First-principles data

According to DFT (r2SCAN), Mn6GeSi (P4/mmm) has a stiffness coefficient c11 of 161 GPa, a stiffness coefficient c12 of 41.6 GPa, a stiffness coefficient c13 of 58.7 GPa, a stiffness coefficient c33 of 148 GPa, a stiffness coefficient c44 of 99.6 GPa and a stiffness coefficient c66 of 92.5 GPa.

According to DFT (r2SCAN), tetragonal Ga2 Ti1 V1 (P4/mmm) has a 400–700 nm absorption cross section per volume of a sphere in water in the small-particle limit of 14 μm²/μm³ and a 700–1350 nm absorption cross section per volume of a sphere in water in the small-particle limit of 5.7 μm²/μm³.

According to DFT (r2SCAN), hexagonal B6 Nb1 Ta2 (P6/mmm) has a size of the Nb NMR quadrupolar coupling CQ of 32.2 MHz, a highest nuclear quadrupole resonance frequency of niobium of 5.37 MHz, an electric field gradient Vzz at B of 0.04 ×10²¹ V/m², a B quadrupolar asymmetry parameter ηQ of 0.56, a size of the B NMR quadrupolar coupling CQ of 0.042 MHz and a highest nuclear quadrupole resonance frequency of boron of 0.022 MHz.

According to DFT (r2SCAN), orthorhombic Ca6 Pt1 Rh2 (Immm) has a rhodium 4d occupation number per atom of 9.0, a mean energy of the filled rhodium 4d states measured from the Fermi level of -1.87 eV, a platinum 5d occupation number per atom of 9.5 and a mean energy of the filled platinum 5d states measured from the Fermi level of -2.65 eV.

According to DFT (r2SCAN), Ag4Zn (Immm) has an electric field gradient Vzz at Zn of -0.54 ×10²¹ V/m², a Zn quadrupolar asymmetry parameter ηQ of 0.89, a size of the Zn NMR quadrupolar coupling CQ of 1.59 MHz and a highest nuclear quadrupole resonance frequency of zinc of 0.429 MHz.

At the hybrid DFT (HSE06) level, monoclinic Ca1 Cl6 Pb1 Rb2 (P21/c) shows a calculated energy gap of 5.41 eV.

According to DFT (r2SCAN), monoclinic La1 Pd3 Sb2 (C2/m) has a plasma frequency ωp of 2.63 eV, a root-mean-square Fermi velocity of 3.77 ×10⁵ m/s, a ρ0 × λ of 28.9 ×10⁻¹⁶ Ω m², a minimum plasma frequency of 1.91 eV, a ħω_p (max) of 3.30 eV and a ρ0λ along the best axis of 19.4 ×10⁻¹⁶ Ω m².

At the DFT (r2SCAN) level, hexagonal Ge1 In1 Rh1 (P-62m) shows an imaginary part of the interband dielectric function at 0.5 eV of 99, an imaginary part of the interband dielectric function at 0.75 eV of 80, an imaginary part of the interband dielectric function at 1 eV of 40, an imaginary part of the interband dielectric function at 1.25 eV of 33, an imaginary part of the interband dielectric function at 1.5 eV of 28 and an imaginary part of the interband dielectric function at 2 eV of 16.

At the DFT (r2SCAN) level, tetragonal Co2 Fe1 Mn1 (P4/mmm) shows a Fe–Co nearest-neighbor distance of 2.46 angstrom and a Mn–Co nearest-neighbor distance of 2.46 angstrom.

According to DFT (r2SCAN), trigonal Ag6 Al1 Y2 (P-3m1) has an E_f of -0.23 eV atom⁻¹.

According to r²SCAN+U shifted to the HSE06 gap, rhombohedral Al1 Cr2 O6 Sc1 (R3) has an ordinary-ray index of refraction at a wavelength of 589 nm of 2.11 and a refractive index at 589 nm for light polarized along c of 2.10.

At the DFT (r2SCAN) level, tetragonal Al4 Ga3 Pd1 Sr2 (P-4m2) shows a 450 nm reflectance of 57 %, a 550 nm reflectance of 57 %, a 633 nm reflectance of 51 % and a 650 nm reflectance of 50 %.

According to DFT (r2SCAN), tetragonal Cu2 Sc3 (P4/mbm) has a bandwidth of hyperbolic dispersion of 0.00 eV and an average imaginary part of the interband relative permittivity (800–2500 nm) of 47.

According to r²SCAN+U+rVV10, VO(SeO3)·H2O (P-1) has a me* of 4.30 m_e.

At the r²SCAN+rVV10 level, tetragonal I1 K2 Na1 O1 (P4/mmm) shows an energy above the convex hull of 49 meV/atom, a cohesive energy of 2.89 eV atom⁻¹, a density ρ of 3.08 g/cm³ and an E_form (SOC) of -1.428 eV atom⁻¹.

At the DFT (r2SCAN) level, tetragonal Pd9 Sc2 Zn1 (P4/mmm) shows an average Sc Bader charge of 1.66 e, an average Pd Bader charge of -0.43 e and an average Zn Bader charge of 0.54 e.